{"compound": "gaseous C6H6", "system": "name: benzene", "method": "ωB97X-D3(BJ)", "zero-point energy [eV]": 2.755}
{"compound": "RhAl", "space_group": "Pm-3m", "system": "antiphase boundary on (110), with a shift of 1/2[1-11], after sliding sideways from the ideal structure, under 3% compressive strain along the plane's normal, counting the work against that constant stress", "method": "RPBE on r2SCAN geometries", "remark": "the same calculation in r2SCAN missed its lab check", "planar fault energy [mJ/m²]": 832}
{"compound": "amorphous In-Zn-O with In:Zn = 1:5", "system": "O atom (bonded to 1 In and 3 Zn; 3.07 Å from the defect) at interstitial H (charge +1; as a hydroxyl; nearest metals Zn at 2.4 Å, Zn at 2.4 Å, Zn at 2.6 Å, Zn at 2.7 Å and Zn at 2.7 Å)", "method": "r2SCAN", "remark": "such values missed their lab check; a learned potential made the glass", "¹⁷O quadrupolar coupling constant C_Q [MHz]": -1.26, "quadrupolar asymmetry": 0.57}
{"compound": "amorphous indium gallium zinc oxide with an atomic ratio of In:Ga:Zn = 2:2:1", "system": "Ga atom (neighbours O at 1.82, 1.84, 1.85 and 1.86 Å; nearest metal Zn at 2.75 Å), defect-free quenched configuration #6", "method": "LAK ΔSCF on r2SCAN geometries", "remark": "not checked against measurements; a learned potential made the glass", "ΔE_B(Ga 2p) with respect to the pristine-film Ga average [eV]": 0.26}
{"compound": "the gas-phase dissociative ionization e⁻ + GeFBr → GeBr⁺ + F + 2 e⁻", "method": "B2GP-PLYP-D3(BJ)//ωB97X-D3(BJ)", "remark": "not checked against measurements", "reaction threshold energy from thermochemistry at 0 K [eV]": 12.61}
{"compound": "reaction Ni(tmeda)Cl2* → Ni(CH3N(CH2)CH2CH2N(CH3)CH3)Cl2* + H* on Al/Ni-terminated NiAl(110)", "system": "tmeda: tetramethylethylenediamine", "method": "rev-vdW-DF2", "remark": "this method puts whole depositions too far uphill", "ΔE_rxn (species adsorbed separately) [eV]": -0.27}
{"compound": "α-Al2O3", "space_group": "R-3c, No. 167", "system": "rhenium on the aluminum site", "method": "r2SCAN with HSE06 band edges", "remark": "spin-orbit coupling matters here, and is left out; less sure for a partly filled d or f shell; the host's gap may be too narrow", "trap level E_t − E_v (-/2-) [eV]": 7.19, "trap depth E_c − E_t (-/2-) [eV]": 0.92}
{"compound": "a-SiO2 slab with 4.1 surface OH per nm²", "system": "reaction O-H* + Hf(OiPr)4 → O-Hf(OiPr)3* + iPrOH (Hf(OiPr)4 = tetraisopropoxohafnium) at a full inhibitor layer of acetic acid (bound by AcOH + OH* → C2H3O2* + H2O; 3.4 per nm²), less one molecule per cell,, 1.45 nm² supercell", "method": "r2SCAN+rVV10", "remark": "an unconfirmed saddle; one patch of a glass that a learned potential made; the slab has a lower form", "atoms-in-molecules (AIM) charge of the reacting H atom at the transition state [e]": 0.64, "atoms-in-molecules (AIM) charge of the reacting Hf atom at the transition state [e]": 2.66}
{"compound": "the reaction NO* → N* + O* on Mo(110) precovered with 10.7 O per nm²", "system": "1.12 nm² cell", "method": "optB88-vdW//rev-vdW-DF2", "remark": "the same calculation in rev-vdW-DF2 missed its lab check on clean surfaces' barriers; the layer rearranges into a higher form than its reference, and a lower one may exist; the layer has a lower arrangement that the search missed; the barrier may be too high, as the path starts above the reactants' lowest state; no saddle was found on the path", "barrier along the proposed path, relative to the adsorbed reactant [eV]": 0.35, "maximum energy along the proposed path relative to the separately adsorbed products [eV]": 3.49}
{"compound": "ruthenium thermal ALD on the Ru(0001) surface by alternating Ru3(CO)12 and CH3CH2OH pulses", "system": "doses: 10 Pa for 2 s then 100 Pa for 10 s, with 5 s purges", "method": "a mean-field microkinetic model on r2SCAN+rVV10//rev-vdW-DF2 (worse than guessing on published processes)", "remark": "this model missed its lab check; the model has no sink for the precursor's carbon, so any that stays limits growth; unlimited, CVD-like growth from an endless supply of gas, with solid C favoured", "net Ru gain per ALD cycle at a substrate temperature of 200 °C [atoms/nm²]": 53, "net Ru gain per ALD cycle at a substrate temperature of 300 °C [atoms/nm²]": 12000, "net Ru gain per ALD cycle at a substrate temperature of 400 °C [atoms/nm²]": 220000}
{"compound": "nitrided SiO2/Si(110)", "system": "Si atom (bonded to 4 O at 1.62 to 1.66 Å; 4.8 Å into the amorphous SiO2 from the interface) in a stack", "method": "HSE06 ΔSCF", "remark": "atoms' shifts narrowly missed their lab check; one small model of the interface; the frozen core made Si's shifts 12% too large in test molecules; includes this model's interface dipole", "silicon 2p binding energy minus its average over the interior of the Si layer [eV]": 4.00}
{"compound": "hydroxylated (001) surface of anatase TiO2, carrying 4.7 terminal OH per nm², with 0.8 HF per nm² adsorbed", "system": "reaction HF(g) → HF(surface, split or whole), 1.28 nm² surface cell", "method": "rev-vdW-DF2//r2SCAN+rVV10", "remark": "not checked against measurements; a rebuilt layer, which a real surface needn't reach", "average reaction energy from zero to this coverage [eV]": -1.13}
{"compound": "L12 Al3Zr", "space_group": "Pm-3m", "method": "r2SCAN", "remark": "not checked against measurements", "Zr s contribution to the projected density of states at the Fermi level [%]": 3, "Zr-p fraction of the projected DOS at the Fermi energy [%]": 1, "Zr d-state weight in the summed PDOS at E_F [%]": 48, "Al s contribution to the projected density of states at the Fermi level [%]": 10, "Al-p fraction of the projected DOS at the Fermi energy [%]": 33, "Al d-state weight in the summed PDOS at E_F [%]": 5}
{"compound": "HCl adsorbate on dimerized Si0.5Ge0.5(100), 2×1 reconstruction, every dimer atom carrying exactly one H", "system": "molecularly adsorbed at 0.82 per nm²", "method": "r2SCAN+rVV10", "remark": "one random arrangement of the alloy", "closest-contact distance between adsorbate H and surface H atoms not bonded to each other [Å]": 1.85, "maximum adsorption-induced Cl–H bond length change [Å]": 0.012}
{"compound": "bare (0001) β-Si3N4", "system": "N atom (bonded to 3 H, and to Si of the surface; donating 2 H bonds to N) of intact adsorbed NH3, adsorption density 0.67 nm⁻²", "method": "PBEsol ΔSCF on r2SCAN+rVV10 geometries", "remark": "its lab check passed, but had no case like this; the surface is metastable, as it has a lower form", "nitrogen 1s ionisation energy referred to the adsorbate-free surface's vacuum level after calibration against a single measured line [eV]": 406.28, "E_B(N 1s) − E_B(substrate N 1s) [eV]": 3.47}
{"compound": "aqueous cleavage of the B-N bond of B(OH)2-NHB(NH2)2 (a cluster model of boron nitride) by HF with H3O⁺", "system": "3 extra explicit H2O, [preassociated etchant] = 1 M, associative mechanism", "method": "ωB97M-V/C-PCM//B3LYP-D4", "remark": "this method missed its lab check", "largest free energy barrier at 25 °C measured from the reactants or any preceding minimum [kJ/mol]": 48.5, "log10(k_Eyring/s⁻¹) per bond at 25 °C with 1 mol/L pre-associated etchant": 4.3}
{"compound": "monoclinic HfO4Zr", "space_group": "Pc, No. 7", "system": "platinum on the hafnium site, polar orthorhombic phase, Hf and Zr in alternate (001) planes, charge 0, atom: Pt with 6 O at 2.00 to 2.11 Å, part of the defect", "method": "r2SCAN ΔSCF", "remark": "such values missed their lab check, which had only other elements", "Pt 4f core-level shift with respect to Pt_Hf in the -2 charge state [eV]": 2.38, "Pt 4f initial-state CLS vs. Pt_Hf (q = -2) [eV]": 2.65, "final-state relaxation contribution to the Pt 4f BE shift (reference: Pt on the Hf sublattice at charge -2) [eV]": -0.27}
{"compound": "β-Ga2O3", "system": "magnesium on the gallium site, Ga site (6 × O, 1.94–2.07 Å), q = -1", "method": "r2SCAN", "remark": "such values missed their lab check, which had only other elements", "mean initial-state Ga 2p binding energy shift of 2 atoms at 3.0 Å from the defect centre, relative to the pristine crystal [eV]": -0.50, "mean initial-state Ga 2p binding energy shift of 2 atoms at 3.1 Å from the defect centre, relative to the pristine crystal [eV]": -0.44, "initial-state Ga 2p core-level binding energy shift relative to the pristine crystal, averaged over 4 atoms at 3.3 Å from the defect center (lower value of 2 inequivalent site types at that distance) [eV]": -0.46, "Ga 2p BE shift vs. defect-free bulk in the initial-state approximation (single atom 3.3 Å from the defect centre, higher-valued of 2 environments at this distance) [eV]": -0.38}
{"compound": "gaseous ZrCl3(acac)", "system": "name: (acetylacetonato)trichlorozirconium", "method": "binary-encounter-Bethe (BEB) theory on Hartree-Fock orbitals with an ωB97M-V threshold", "remark": "not checked against measurements; Hartree-Fock's electronic state may differ from DFT's", "peak electron-impact TICS [Å²]": 25.4, "incident electron energy at maximum ionization cross section [eV]": 79}
{"compound": "iridium thermal ALD on the Ir(111) surface by alternating IrCl(CO)3 and HCOOH pulses", "system": "doses: 10 Pa for 2 s then 100 Pa for 10 s, with 5 s purges", "method": "a mean-field microkinetic model on RPBE//rev-vdW-DF2 (worse than guessing on published processes)", "remark": "this model missed its lab check; the model has no sink for the precursor's carbon, so any that stays limits growth; unlimited, CVD-like growth from an endless supply of gas", "net Ir gain per ALD cycle at a substrate temperature of 200 °C [atoms/nm²]": 0.39, "net Ir gain per ALD cycle at a substrate temperature of 300 °C [atoms/nm²]": 19, "net Ir gain per ALD cycle at a substrate temperature of 400 °C [atoms/nm²]": 700}
{"compound": "initially clean Al(110) after adsorption of 2.2 N atoms per nm²", "system": "reaction NH3(g) → N(surface) + 3/2 H2(g), 0.90 nm² surface cell", "method": "rev-vdW-DF2//r2SCAN+rVV10", "remark": "r2SCAN+rVV10 missed its lab check; a rebuilt layer, which a real surface needn't reach", "average reaction energy from zero to this coverage [eV]": -0.65}
{"compound": "wurtzite BeO", "system": "zinc on the beryllium site, net charge -2 per defect, number density 1 x 10^20/cm^3, scattering by free charge carriers excluded", "method": "HSE06 (partly with r2SCAN force constants) + T-matrix and Boltzmann transport", "remark": "the same calculation in r2SCAN missed its lab check on dopants that give free carriers", "mean phonon-defect scattering rate τ⁻¹ at 3 THz from the mass perturbation V_M alone [ns⁻¹]": 3.0, "mean phonon-defect scattering rate τ⁻¹ at 4 THz from the mass perturbation V_M alone [ns⁻¹]": 16, "mean phonon-defect scattering rate τ⁻¹ at 6 THz from the mass perturbation V_M alone [ns⁻¹]": 340, "mean phonon-defect scattering rate τ⁻¹ at 8 THz from the mass perturbation V_M alone [ns⁻¹]": 120, "mean phonon-defect scattering rate τ⁻¹ at 12 THz from the mass perturbation V_M alone [ns⁻¹]": 52, "mean phonon-defect scattering rate τ⁻¹ at 16 THz from the mass perturbation V_M alone [ns⁻¹]": 74}
{"compound": "gas-phase SeO2(OH)2 fragmentation yielding SeO2(OH) and OH", "method": "CCSD(T)//ωB97X-D3(BJ)", "remark": "not checked against measurements", "dissociation energy at 0 K [eV]": 2.94}
{"compound": "bare W(110)", "system": "surface W atom (bonded to 10 W, and to O and N of the adsorbate; 0.1 Å above the adsorbate-free surface's top heavy atom) beside intact adsorbed NO, coverage 0.88 per nm²", "method": "r2SCAN+rVV10", "remark": "at best metastable, as a reacted form is lower", "length of the shortest tungsten–tungsten bond [Å]": 2.73, "maximum W–W bond length [Å]": 3.19, "tungsten–oxygen bond distance to the adsorbate [Å]": 1.96, "tungsten–nitrogen bond distance to the adsorbate [Å]": 2.22}